Calculated properties

Compound  Space group  System  Theory  Strain-induced change in total energy [meV per atom]  Mean in-plane stress σ∥ (positive = tensile) [GPa]
TiSi3O8  #156  +4.5% biaxial strain in the (10-10) plane  SevenNet-l3i5 (machine-learned potential)  42.58  8.009
wurtzite GaSb  P63mc  -3% biaxial strain in the (10-10) plane, other dimensions held  GGA-PBEsol  22.40  -4.391